DFT results

Within r2SCAN, LaCaB5O10 (space group P21/c) is found to have a lanthanum 5d occupation number per atom of 1.0, a barycentre of the filled part of the La 5d band referenced to the valence band edge E_v of -2.79 eV, a lanthanum 4f occupation number per atom of 0.2, a barycentre of the filled part of the La 4f band referenced to the valence band edge E_v of -1.89 eV, a boron 2p occupation number per atom of 1.1 and a barycentre of the filled part of the B 2p band referenced to the valence band edge E_v of -5.08 eV. Ni4Y2Ge3Sb (space group P-4m2) was studied in r2SCAN, where its germanium 4p occupation number per atom equals 3.1, its germanium 4p band centre (filled states only, Fermi level at zero) equals -3.56 eV, its antimony 5s occupation number per atom equals 1.5, its antimony 5s band centre (filled states only, Fermi level at zero) equals -10.63 eV, its antimony 5p occupation number per atom equals 3.4 and its antimony 5p band centre (filled states only, Fermi level at zero) equals -4.62 eV.